Simulation summary

Crystal & Symmetry & Functional & Remark & Result \\
\hline
intermetallic Ti$_{7}$Al$_{6}$ & #166 & r2SCAN & metallic, and in good metals electrons carry most of the heat & bulk over shear modulus 1.40; longitudinal sound speed 7.60 km/s; transverse sound speed 4.59 km/s; mean sound speed 5.08 km/s; Debye temperature 594 K; minimum lattice thermal conductivity 1.4 W/(m K) \\
ZrGeTe$_{3}$Se & #36 & r²SCAN+rVV10 & - & energy above hull 37 meV/atom; cohesive energy 4.04 eV/atom; density 5.97 g/cm³; formation energy with spin-orbit coupling -0.662 eV/atom \\